| Formula | Space group | Case | Theory | Remark | Result |
|---|---|---|---|---|---|
| Al1 O6 Sc1 Zn3 | R3m | neutral Va$_\text{O}$ (site 2 of 6), 33 atoms per supercell | HISS | - | computed width of the largest electronic gap close to E$_{F}$ 4.229 eV; computed energy gap between occupied and unoccupied states 4.229 eV |
| ordered PtS$_{0.5}$SeTe$_{0.5}$ | P2$_{1}$ | freestanding sheet, 4 ML | HSE06 | - | computed minimum vertical band gap 1.089 eV; harmonic mean of the directional hole effective masses 0.810 m_0 |
| NaCuZrTe3 | Pnma | (100) surface, 7.4 Å film | r2SCAN | - | electron affinity χ 3.52 eV |
| PtAg3 | Pm-3m | - | PET-MAD-S 1.6 (machine-learned potential) | - | atomic volume 16.7 Å^3/atom |
| PbCd2Hg2Se5 | P1 | neutral Hg vacancy (site 2 of 2), 30-atom cell, from the pure elements | r2SCAN | doubtful: it includes the strain energy of another functional's geometry | formation energy 1.51 eV |
| Ir2 Ru1 Si2 | P-3m1 | (11-20) face, 11.9-Å-thick slab | r2SCAN | - | ⟨d$_{NN}$⟩ 2.388 angstrom; film thickness (nucleus to nucleus) 9.871 angstrom; minimum interatomic distance 2.354 angstrom |
| Ru2Ag3Cu3 | C2/m | - | PBEsol+DMFT | - | largest paramagnetic-state d-shell local moment at long times 0.409 μB; maximum equal-time d-shell moment 1.618 μB; mass enhancement m*/m 1.324 |
| Hf6TiN7 | R-3 | neutral N interstitial, 28-atom cell, from the pure elements | r2SCAN | doubtful | formation energy 3.11 eV |
| Pd4 Ti1 | I4/m | - | vdW-DF-cx | doubtful: it includes the strain energy of another functional's geometry | formation energy from the elements -0.50 eV/atom |
| Au1 Co2 Sn4 | R-3m | (0001) face, 9.0-Å-thick slab | HSE06 | - | DOS near E$_{F}$ (about ±0.2 eV) 0.364 states/eV per atom |
| Al1 Au1 | P4/nmm | (110) face, 10.0-Å-thick slab | r²SCAN+SOC | - | surface formation energy 0.54 J m⁻² |
| Mg6SSe5 | C2/m | - | HSE06 | - | computed E$_{gap}$ 2.79 eV |